We ran hybrid DFT (HSE06) on Mo at an interstitial site in cubic TeZn and found that its Mo–Zn nearest-neighbour bond length for charge +3 is 2.87 Å, its Mo–Zn nearest-neighbour bond length for charge +2 is 2.72 Å, its Mo–Zn nearest-neighbour bond length for charge +1 is 2.68 Å and its Mo–Zn nearest-neighbour bond length for charge 0 is 2.67 Å.